Simulation summary

crystal, space group, system, theory, volume [Å³/atom]
Zr2Co2BiSb, P-4m2, 2 + 2 superlattice, optB88-vdW, 19.5